DFT-PBE run on monoclinic ordered AlP₀.₅As₀.₂₅Sb₀.₂₅ [#6], tin on the arsenic site (SnAs), site fraction 1/4 finished: cell length a = 6.992 angstrom, length of lattice vector b = 4.081 angstrom, c lattice constant = 7.118 angstrom, average of the 4 shortest interatomic distances from the doping site = 2.621 angstrom, ΔV/V (per-atom volumes) = 1.487 %
DFT (LDA) run on monoclinic ordered Sn₀.₅Ge₀.₅Sb₂Te₄ [#10], sheet, 2-layer-thick film finished: calculated smallest direct gap = 0.395 eV
DFT (LDA) run on cubic Mg₃CuO₄ [#221], neutral oxygen vacancy defect (VO) (next to 6 Mg), 32-atom supercell finished: average DOS within approximately ±0.4 eV of the Fermi level = 0.253 states/eV per atom
CHGNet 0.3.0 (machine-learned potential) run on In3AlN4 [P3m1], (11-20) surface, 3.4 Å film finished: E_surf = 0.70 J m⁻²
DFT-PBE run on monoclinic ordered Sc₀.₅In₀.₂₅Al₀.₂₅N [#8] finished: direction-averaged optical dielectric constant = 8.765, static refractive index n(0) averaged over directions = 2.961
DFT-r2SCAN run on hexagonal WSiC₂ [#186], niobium on the tungsten site (NbW), site fraction 1/8 finished: substitutional energy = -0.92 eV
DFT-PBEsol run on NbSiC2 [P63mc], (11-20) surface, 8.0 Å film finished: work function φ = 3.86 eV
DFT (LDA) run on CdI2-type hafnium diselenide, sheet, 2-layer-thick film finished: ionisation energy = 5.64 eV
SevenNet-0+D3(BJ) (machine-learned potential) run on trigonal K₄PtGeF₁₂ [#164], neutral potassium vacancy defect (VK) (site 2 of 2), supercell size: 36 atoms, reference: pure elements finished: energy of formation = 5.57 eV
PET-MAD-S 1.6 (machine-learned potential) run on orthorhombic ordered Ga₀.₈Al₀.₂P [#44] finished: polycrystalline shear modulus in the Voigt-Reuss-Hill approximation = 48.91 GPa, Young's modulus (Voigt–Reuss–Hill average) = 121.5 GPa, Voigt-Reuss-Hill Poisson ratio ν_VRH = 0.243, empirical Vickers hardness estimate = 7.385 GPa, polycrystalline P-wave velocity = 6.178 km/s, vt (polycrystal) = 3.602 km/s
DFT-r2SCAN run on B4N3P [Cm], (010) surface, 6.8 Å film finished: ionisation energy = 5.87 eV
SevenNet-l3i5 (machine-learned potential) run on rhombohedral Zr₃Te₂S [#155] finished: V/N = 22.5 Å³/atom
DFT-PBEsol run on monoclinic Si₂GeN₄ [#11] finished: cell length a = 7.742 angstrom, length of lattice vector b = 2.965 angstrom, c lattice constant = 7.774 angstrom
DFT-PBE run on hexagonal HfWN₂ [#187], (112̄0) face, 7.4 Å thick finished: E_surf = 1.70 J m⁻²
HSE06@PBE run on tetragonal ordered Mg₀.₅Zn₀.₅O [#115], silver on the magnesium site (AgMg), site fraction 1/8 finished: calculated largest gap near EF = 1.660 eV, calculated ε(lowest unoccupied) − ε(highest occupied) = 1.043 eV, M_tot per cell = 1 μB, maximum atom-resolved spin moment = 0.305 μB; vs expt.: Mg0.5Zn0.5O (alloy): band gap = 4.5 eV (film)
HSE06@PBE run on orthorhombic sodium tellurite [#28] finished: calculated electronic band gap = 3.74 eV